Task: estimate the HSE06 result for Sn3Ta4O16 (I-43m, No. 217).
Answer: theoretical band gap 5.01 eV

Task: estimate the HSE06 result for NbMoTe3I (Pmmn, No. 59).
Answer: theoretical band gap 1.11 eV

Q: What does r²SCANh give for Ca3Ag8PbV16O48 (P422, No. 89)?
A: The theoretical band gap is 2.98 eV.

Q: What does HSEsol give for YBiSc2(BO3)4 (P1)?
A: The theoretical band gap is 5.45 eV.

Task: estimate the HSE06 result for AgCuCdSiSe4 (I-4, No. 82).
Answer: theoretical band gap 1.69 eV

Q: What does r²SCAN give for CsGaS2-mC64 (C2/c, No. 15)?
A: The theoretical band gap is 3.12 eV.

Q: What does HSE06 give for YAl3C3 (Pnma, No. 62)?
A: The theoretical band gap is 0.77 eV.

Q: What does r²SCAN+rVV10 give for AlO(OH) (P6_3mc, No. 186)?
A: The theoretical band gap is 6.68 eV.